DFT results

HgAsOSe (C2)
functional: HSE06 hybrid DFT
calculated bandgap: 1.91 eV